DFT results

| Compound | Symmetry | System | Method | Remark | Result |
|---|---|---|---|---|---|
| Cd3CsKO4 | Cm | - | DFT-r2SCAN | - | largest coupling k² of a plate's longitudinal thickness vibration 1.9 %; largest longitudinal piezoelectric strain coefficient d 9.9 pC/N; largest longitudinal piezoelectric stress coefficient 0.38 C/m²; largest longitudinal piezoelectric voltage coefficient g 93.5 mV m/N; hydrostatic piezoelectric coefficient 3.8 pC/N; largest piezoelectric shear coefficient of any cut 24.0 pC/N |
| S8Sb5Tl | Pc | - | DFT-HSE06 | - | calculated least direct gap 2.19 eV |
| AuCl (gold monochloride) | Cmme | temperature: 300, carriers: holes, doping: 19 | strained cells' stresses (r²SCAN+rVV10) | - | longitudinal modulus, as AMSET was given it 29 GPa |
| Rb5BrF4 | R-3m | - | DFT-HSE06 | - | calculated band gap 4.95 eV |
| Br2Te2Th | C2/m | - | an independent-particle absorption spectrum (r²SCAN+D4, shifted to HSE06's gap) | by direct transitions alone, 0.98 eV above the indirect gap | photon energy at which absorption reaches 1 per μm 1.90 eV |
| Pt2RaSr | P-6m2 | - | DFT-r2SCAN | - | volume 30.0 Å³ per atom |
| AgNaS4Sc2 | R-3m | - | DFT-r2SCAN | - | calculated band gap 1.85 eV |
| H3MoTi | P4/nmm | - | DFT-r2SCAN | - | volume 8.0 Å³ per atom |